Computed values

- substitutionally doped 2H-WS2 (P63/mmc, Br on S, site fraction 6.25%, N_Br = 2.3×10²¹ cm⁻³), non-SOC calculation, bulk layered phase, ordered array of charge-neutral dopants, undoped lattice constants from r2SCAN+rVV10: LAK on r²SCAN+rVV10 geometries (remark: not checked against measurements) valence-band shift ΔEv relative to the undoped crystal, aligned at the host cores -0.060 eV, Bloch spectral weight of the VB edge 97 %, projection of the VBM state onto Br 0.4 %, ΔE_CBM (doped minus undoped, host cores aligned) -0.247 eV, conduction-band-edge spectral weight after doping 83 %, Br contribution to the conduction band minimum 4.7 %